Q: What does DFT-PBEsol give for an aluminum dopant on a copper site (Al_Cu) in L12-ordered Au₃Cu (1/8 substitution)?
A: The density of states within about 0.4 eV of the Fermi energy is 0.305 states/eV per atom.

Task: estimate the DFT-PBEsol result for neutral zirconium on the ruthenium site (Zr_Ru) (14-fold site) in ZrV₄Ru₅ (P4/mmm) (calculated in a cell of 40 atoms).
Answer: density of states within about 0.4 eV of the Fermi energy 1.051 states/eV per atom